Within GGA-PBEsol, the point defect Al_{Zn} in LaPt2ZnSi (P4/nmm) (25% Al substitution) is found to have a density of states N(E) averaged over approximately EF ± 0.4 eV of 0.688 states/eV per atom.
Within r²SCAN, the point defect Ga_{i}[0] in Zr5Ga2Sb (Fmmm) (supercell of 32 atoms) is found to have a density of states N(E) averaged over approximately EF ± 0.4 eV of 0.900 states/eV per atom.
The point defect Ba_{Sr} in SrPdAgSi2 (I-4m2) (sublattice concentration 1/5) was studied in HSE, where its density of states N(E) averaged over approximately EF ± 0.4 eV equals 0.346 states/eV per atom.
Within HSE, the point defect Ir_{Si} in ε-FeSi-type NiSi (sublattice concentration 1/16) is found to have a density of states N(E) averaged over approximately EF ± 0.4 eV of 0.234 states/eV per atom.
Within HSE12s, the point defect O_{i}[0] in WMo3C2 (P2) (supercell of 24 atoms) is found to have a density of states N(E) averaged over approximately EF ± 0.4 eV of 0.465 states/eV per atom.
Pd3PtCd2 (P4/mmm) was studied in LDA, where its density of states N(E) averaged over approximately EF ± 0.4 eV equals 0.773 states/eV per atom.
Within r²SCAN, the point defect Pt_{i}[0] in HfPt4Se10 (P-3m1) (supercell of 45 atoms) is found to have a density of states N(E) averaged over approximately EF ± 0.4 eV of 0.172 states/eV per atom.
The point defect Pt_{Ti} in TiAu2 (I4/mmm) (sublattice concentration 1/9) was studied in OFR2, where its density of states N(E) averaged over approximately EF ± 0.4 eV equals 0.656 states/eV per atom, its near-EF spin polarization equals 19.27 %, its net spin magnetisation per cell equals 2.913 Bohr magnetons and its largest local spin magnetic moment μ_spin equals 0.497 Bohr magnetons.
The point defect V_{S}[0] (site 6 of 6) in HfSnS3Te (Cm) (supercell of 24 atoms) was studied in HSE06+D3(BJ), where its density of states N(E) averaged over approximately EF ± 0.4 eV equals 0.222 states/eV per atom.
Within TM, YAg2Al (Fm-3m) (remark: doubtful: the k-mesh, or the interpolation on it, may be too coarse) is found to have a density of states N(E) averaged over approximately EF ± 0.4 eV of 0.459 states/eV per atom.
Within r²SCAN+D3(BJ), the point defect Sc_{Zr}[0] (next to 5 Mg, 1 Sc and 6 Zr) in Mg3ScZr2 (C2/m) (supercell of 36 atoms) is found to have a density of states N(E) averaged over approximately EF ± 0.4 eV of 0.864 states/eV per atom.
Within HISS, a neutral Y vacancy in Y3IrAl3SnGe (P3) (27-atom cell) is found to have a density of states N(E) averaged over approximately EF ± 0.4 eV of 0.144 states/eV per atom.
Neutral vanadium on the platinum site (site 1 of 4) in VFe2Pt9 (P4/mmm) (supercell of 48 atoms) was studied in SOGGA11 (remark: doubtful), where its density of states N(E) averaged over approximately EF ± 0.4 eV equals 1.137 states/eV per atom, its near-EF spin polarization equals -28.44 %, its net spin magnetisation per cell equals 35.34 Bohr magnetons and its largest local spin magnetic moment μ_spin equals 3.276 Bohr magnetons.
The point defect V_{Mo}[0] (site 4 of 4) in TiMo7 (P4/mmm) (supercell of 32 atoms) was studied in r²SCAN+D3(BJ)-ATM, where its density of states N(E) averaged over approximately EF ± 0.4 eV equals 0.646 states/eV per atom.
Within r²SCAN, the point defect As_{Si} (next to 2 Nb, 4 Pd and 3 Ti) in TiNbPd2Si2 (Pmn2_1) (12.5% As substitution) (remark: doubtful: the average over energy may be far from the value at the Fermi level itself, and can even change the other way) is found to have a density of states N(E) averaged over approximately EF ± 0.4 eV of 0.552 states/eV per atom.
The point defect Hg_{Zn} in SrPtZn (P-6m2) (sublattice concentration 1/8) was studied in HSE, where its density of states N(E) averaged over approximately EF ± 0.4 eV equals 0.353 states/eV per atom.
Within vdW-DF2, the point defect Zn_{Pd} in CaPd2Au4 (I4/mmm) (sublattice concentration 1/8) is found to have a density of states N(E) averaged over approximately EF ± 0.4 eV of 0.291 states/eV per atom.
The point defect V_{Nb}[0] (site 4 of 5) in Nb10Mo (C2/m) (supercell of 33 atoms) was studied in r²SCAN, where its density of states N(E) averaged over approximately EF ± 0.4 eV equals 1.226 states/eV per atom.
The point defect Ag_{Pd} (12-fold site) in La3Pd5Si (C2/m) (sublattice concentration 1/20) was studied in WC, where its density of states N(E) averaged over approximately EF ± 0.4 eV equals 0.524 states/eV per atom.
Within HSE, the point defect Fe_{Mn} (site 2 of 4) in Nb3WMn8 (P3m1) (sublattice concentration 1/24) (remark: doubtful: the cell isn't fully relaxed) is found to have a density of states N(E) averaged over approximately EF ± 0.4 eV of 0.541 states/eV per atom, a near-EF spin polarization of 35.48 %, a net spin magnetisation per cell of 70.99 Bohr magnetons and a largest local spin magnetic moment μ_spin of 3.884 Bohr magnetons.
The point defect Ni_{Cu} (site 2 of 2) in Co3Ag2Cu2 (R3m) (25% Ni substitution) was studied in GGA-PBEsol, where its density of states N(E) averaged over approximately EF ± 0.4 eV equals 0.821 states/eV per atom, its near-EF spin polarization equals -59.89 %, its net spin magnetisation per cell equals 10.4 Bohr magnetons and its largest local spin magnetic moment μ_spin equals 1.764 Bohr magnetons.
Within MVS, delta-Pd2Al3 (P-3m1) is found to have a density of states N(E) averaged over approximately EF ± 0.4 eV of 0.224 states/eV per atom.
The point defect Mo_{Nb} in ScNbAs (P4/nmm) (sublattice concentration 1/8) was studied in optB88-vdW, where its density of states N(E) averaged over approximately EF ± 0.4 eV equals 0.648 states/eV per atom.
Within GGA-PBEsol, Zr5Sn4 (P6_3/mcm) is found to have a density of states N(E) averaged over approximately EF ± 0.4 eV of 0.594 states/eV per atom.
Within HSE, Zr2Fe8SiGe3 (Amm2) is found to have a density of states N(E) averaged over approximately EF ± 0.4 eV of 0.380 states/eV per atom, a near-EF spin polarization of -34.52 % and a largest local spin magnetic moment μ_spin of 3.086 Bohr magnetons.
Within r²SCAN, V6CrMo3Al2 (I4mm) is found to have a density of states N(E) averaged over approximately EF ± 0.4 eV of 0.811 states/eV per atom and a V3Cr2Al–V3Mo2Al mixing energy (P4/mmm endmembers as reference) of 14.09 meV/atom.
The point defect V_{Pd}[0] (site 2 of 5) in ZrTiPd14 (P4/mmm) (supercell of 32 atoms) was studied in GGA-PBEsol, where its density of states N(E) averaged over approximately EF ± 0.4 eV equals 0.987 states/eV per atom.
Within SOGGA, a neutral Se-on-Sn antisite (next to 2 S, 2 Se and 2 Te) in Sn2SSeTe2 (C2/m) (36-atom cell) is found to have a density of states N(E) averaged over approximately EF ± 0.4 eV of 0.301 states/eV per atom.
Within GGA-PBEsol, the (010) surface of SrPt2As2 (P21/c) (4.5 Å film) is found to have a density of states N(E) averaged over approximately EF ± 0.4 eV of 0.451 states/eV per atom.
Within GGA-PBEsol, NbMo2N3 (P6_322) is found to have a density of states N(E) averaged over approximately EF ± 0.4 eV of 0.439 states/eV per atom, a modulus of rigidity (Hill average) of 219.7 GPa, a Young's modulus (Voigt–Reuss–Hill average) of 548.7 GPa, a highest Gamma-point phonon wavenumber of the calculated cell of 623.6 cm-1, a Poisson's ratio νH in the Hill approximation of 0.249 and a longitudinal sound velocity vl (polycrystalline) of 8.545 km s⁻¹.
The point defect Zn_{Al} in CuInAl (Ima2) (12.5% Zn substitution) was studied in r²SCAN, where its density of states N(E) averaged over approximately EF ± 0.4 eV equals 0.341 states/eV per atom.
Hf10Pd5Pt (Cm) (far pair) was studied in r²SCAN+rVV10, where its density of states N(E) averaged over approximately EF ± 0.4 eV equals 0.697 states/eV per atom.